Simulation summary

Within r2SCAN+SOC, Au2CsPSe4 (I222) is found to have an E_g (r2SCAN+SOC) of 1.41 eV.

Within r2SCAN, Ba8Sn2Ge (C2/m) is found to have a J_s of 0.089 T and a spin polarisation at the Fermi level of 59 %.

Within r2SCAN, Y6AgGa5 intermetallic (Cmmm) is found to have a C11 of 131 GPa, a C12 of 26.5 GPa, a C13 of 56.9 GPa, a C22 of 130 GPa, a C23 of 55.2 GPa and a C33 of 102 GPa.

Within r2SCAN+rVV10, GaSbS3 (P2_1/c) is found to have an E_hull of 79 meV per atom, a cohesion energy of 3.50 eV/atom, a theoretical density of 3.94 g/cc and an energy of formation including the spin-orbit interaction of -0.484 eV/atom.

Ba3CdPtO6 (barium cadmium platinum oxide) (R-3c) was studied in r2SCAN+SOC, where its valence-band spin-splitting energy equals 0.00 meV, its valence-band linear Rashba/Dresselhaus spin-splitting coefficient equals 0.00 eV Å, its conduction-band spin splitting Δ_c equals 0.00 meV and its conduction band spin splitting parameter α_c equals 0.00 eV Å.

Sc4SbTe4 (C2/m) was studied in r2SCAN+rVV10, where its average interband ε₂ between 800 and 2500 nm equals 4.2.

Within r2SCAN, CoNi2Sb6 (cobalt nickel antimonide) (P-31m) is found to have a lightness (L*) of 86, a redness (a*) of 0.00, a CIELAB b* of 0.00 and a CIELAB chroma C* of 0.00.

Within r2SCAN, Zr2TaIr3 intermetallic (Immm) is found to have a ρλ along the worst axis of 57.5 ×10⁻¹⁶ Ω m².

Within r2SCAN, BaMnRhAs2 (barium manganese rhodium arsenide) (I-4m2) is found to have a d(log moment)/d(log volume) of 0.45 and a K of 64.8 GPa.

Within r2SCAN, Rh4Zn5Ge (rhodium zinc germanide) (C2/m) is found to have a 450 nm reflectance of 48 %, a 550 nm reflectance of 53 %, a 633 nm reflectance of 55 % and a 650 nm reflectance of 55 %.

In2Te2Se (I4_1md) was studied in r2SCAN+rVV10, where its mean Bader charge on indium atoms equals 0.91 e, its mean Bader charge on tellurium atoms equals -0.53 e and its mean Bader charge on selenium atoms equals -0.75 e.

YCu3Pd4O12 (yttrium copper palladium oxide) (Im-3) was studied in r2SCAN+U, where its minimum copper–oxygen bond distance d_min equals 1.95 angstrom, its minimum palladium–oxygen bond distance d_min equals 2.01 angstrom and its minimum yttrium–oxygen bond distance d_min equals 2.56 angstrom.